{"compound": "HfWCN", "space_group": "P3m1", "method": "r2SCAN+rVV10", "remark": "doubtful: it includes the strain energy of another functional's geometry", "energy of formation [eV/atom]": -0.51}
{"compound": "V2Rh2In", "space_group": "I4/mmm", "method": "DFT-HSE06", "energy of formation [eV/atom]": -0.54}
{"compound": "Fe6NiIrAl8", "space_group": "No. 139", "method": "BEEF-vdW", "remark": "doubtful: it includes the strain energy of another functional's geometry", "energy of formation [eV/atom]": -0.45}
{"compound": "Ir3CuN", "space_group": "No. 221", "method": "DFT-r2SCAN", "energy of formation [eV/atom]": 0.64}